{"formula": "(110) Ag2CuSbTe4 surface", "sg": "I-42m, tetragonal", "xc": "r²SCAN+rVV10", "γ_surf [J/m^2]": 0.36}
{"formula": "(001) HfIrTe4 surface", "sg": "Pmn2_1, orthorhombic", "xc": "r²SCAN+D4", "γ_surf [J/m^2]": 0.16}
{"formula": "(111) MgHf3 surface", "sg": "Pm-3m, cubic", "xc": "r2SCAN meta-GGA", "γ_surf [J/m^2]": 1.76}
{"formula": "(11-23) Co2SbTe surface", "sg": "P-6m2, hexagonal", "xc": "r²SCAN+rVV10", "γ_surf [J/m^2]": 1.01}
{"formula": "(212) Cu6FeTiSe8 surface", "sg": "P-42m, tetragonal", "xc": "r2SCAN meta-GGA", "γ_surf [J/m^2]": 0.52}
{"formula": "CuZn2AlSe4", "sg": "I-4", "case": "(102) surface", "xc": "r²SCAN+rVV10", "γ_surf [J/m^2]": 0.61}
{"formula": "Y6C2N", "sg": "C2/m", "case": "(20-1) surface", "xc": "r2SCAN meta-GGA", "γ_surf [J/m^2]": 0.87}
{"formula": "(10-10) Mg3Pt surface", "sg": "P6_3cm, hexagonal", "xc": "r2SCAN meta-GGA", "γ_surf [J/m^2]": 1.06}
{"formula": "(210) Fe2VAl surface", "sg": "Fm-3m, cubic", "case": "no spin", "xc": "DFT (PBEsol)", "γ_surf [J/m^2]": 3.53}
{"formula": "(111) PdF2-type MgF2 surface", "xc": "r²SCAN+rVV10", "γ_surf [J/m^2]": 0.83}
{"formula": "(100) Mn5Fe5Ga2 surface", "sg": "Cm, monoclinic", "xc": "r2SCAN meta-GGA", "γ_surf [J/m^2]": 1.66}
{"formula": "(001) NaYMgWO6 surface", "sg": "Pc, monoclinic", "xc": "r2SCAN meta-GGA", "γ_surf [J/m^2]": 1.33}
{"formula": "(010) ScRhSi2 surface", "sg": "Pnma, orthorhombic", "xc": "r2SCAN meta-GGA", "γ_surf [J/m^2]": 1.77}
{"formula": "(001) distorted inverse spinel LiCuVO4 surface", "xc": "r2SCAN meta-GGA", "remark": "may be polar", "γ_surf [J/m^2]": 1.08}
{"formula": "(100) ordered In0.25Ga0.75Sb surface", "sg": "P-43m, cubic", "xc": "r²SCAN+rVV10", "γ_surf [J/m^2]": 0.77}
{"formula": "(001) Pd2Ag2Al surface", "sg": "I4/mmm, tetragonal", "xc": "r2SCAN meta-GGA", "γ_surf [J/m^2]": 0.99}